DFT results

Task: estimate the DD-PBE0 on HSE06 geometries result for the H-F pair (Hᵢ–Fᵢ) in low quartz (SiO₂) (charge +1, spin 1/2, about C1 symmetry, nucleus: O with 2 Si at 1.69 to 1.81 Å, with the most spin) (remark: HSE06, which gave the structure, may spread the hole too far).
Answer: isotropic ¹⁷O hyperfine coupling a -67.0 MHz, axial ¹⁷O hyperfine coupling b (A∥ = a + 2b) -134 MHz, quadrupole coupling eQVzz/h of ¹⁷O -13.5 MHz and net spin on the atom (in its Voronoi cell) 0.847 electrons

Task: estimate the DD-PBE0 on HSE06 geometries result for a vacancy of O in monoclinic HfO2 (space group P21/c) (charge +1, spin 1/2, on the O site with 3 Hf at a mean 2.08 Å, about C1 symmetry, nucleus: O with 3 Hf at 2.05 to 2.11 Å, 3.65 Å from the atom with the most spin).
Answer: isotropic ¹⁷O hyperfine coupling a -10.0 MHz, axial ¹⁷O hyperfine coupling b (A∥ = a + 2b) -3.00 MHz, quadrupole coupling eQVzz/h of ¹⁷O 0.73 MHz and net spin on the atom (in its Voronoi cell) 0.043 electrons